Compound; Space group; System; Theory; Calculated bandgap energy [eV]; experiment
KMg2Cd2As3; R-3m; (11-20) surface, 8.8 Å film; HSE06 hybrid DFT; 1.58; -
InGa2As3 (110) surface; C2221; 16.5-Å-thick slab; DFT (PBEsol); 0.84; -
RaFAt (100) surface; P4/nmm; 9.6-Å-thick slab; HISS; 3.91; -
CsCaBr3; Cmcm; (100) surface, 8.6 Å film; HISS; 4.94; -
HfMoO4 (100) surface; Cmmm; 13.4-Å-thick slab; r²SCAN+rVV10; 0.00; -
elpasolite Cs2NaLaCl6; Fm-3m; -; DFT-LDA; 4.77; -
BaMgAu2Al2; P-3m1; -; HSE06 hybrid DFT; 0.00; -
ZrIrSi; Pnma; (100) surface, 9.8 Å film; DFT (PBEsol); 0.00; bulk ZrIrSi (C37 (Co2Si type), Pnma): band gap 0 eV (a metal, no gap)